Simulation summary

compound, space group, system, functional, remark, result
α-MnTe, "P63/mmc, #194", "(10-10)-oriented surface, thickness t = 7.3 Å", DFT (PBE), not the ground state, density of states within about 0.2 eV of the Fermi energy 0.598 states/eV per atom; spin polarization near the Fermi level 14.07 %; largest local spin magnetic moment μ_spin 3.811 μ_B
Co-Pd compound CoPd, "R-3m, #166", "(11-20)-oriented surface, thickness t = 6.7 Å", DFT (PBE), -, density of states within about 0.2 eV of the Fermi energy 1.340 states/eV per atom; spin polarization near the Fermi level -66.60 %; largest local spin magnetic moment μ_spin 2.011 μ_B
AgCu4Al5, Cm, -, DFT (PBEsol), -, density of states within about 0.2 eV of the Fermi energy 0.220 states/eV per atom
alpha-Zr, -, "(10-10)-oriented surface, thickness t = 11.0 Å", RPBE, -, density of states within about 0.2 eV of the Fermi energy 1.355 states/eV per atom
tin carbide (SnC), "P3m1, #156", -, DFT (PBEsol), -, density of states within about 0.2 eV of the Fermi energy 0.113 states/eV per atom
Ag-Ga compound Ag2Ga, "P-62m, #189", "(10-10)-oriented surface, thickness t = 13.6 Å", DFT (PBE), doubtful, density of states within about 0.2 eV of the Fermi energy 0.349 states/eV per atom
Co1 Mn1 Se1 Te1, "P3m1, #156", "(11-20)-oriented surface, thickness t = 8.0 Å", DFT (PBE), doubtful, density of states within about 0.2 eV of the Fermi energy 0.600 states/eV per atom; spin polarization near the Fermi level 44.43 %; largest local spin magnetic moment μ_spin 3.862 μ_B
AlCu, C2/m, "(001) surface, 21.6 Å film", DFT-LDA, -, density of states within about 0.2 eV of the Fermi energy 0.305 states/eV per atom